Q: What does MACE-MPA-0 (machine-learned potential) give for hexagonal KCsS [P6_3/mmc]?
A: The ΔH_f is -0.87 eV per atom.

Q: What does HSE06 give for Ni6GaAs [P4/mmm] (remark: doubtful: it includes the strain energy of another functional's geometry)?
A: The ΔH_f is -0.22 eV per atom.

Q: What does PET-OMat-S (machine-learned potential) give for Ag2HgGeS2Se2 [Fmm2]?
A: The ΔH_f is -0.21 eV per atom.

Task: estimate the r²SCAN+SOC result for BaLaAu2Zn2 [P-3m1].
Answer: ΔH_f -0.68 eV per atom